First-principles data

1. monoclinic hafnium dioxide (#14), defect pair of interstitial N and Sn replacing Hf, in the q = +3 charge state: r2SCAN Bader charge of one Hf atom 3.7 Å from the defect center 2.64 e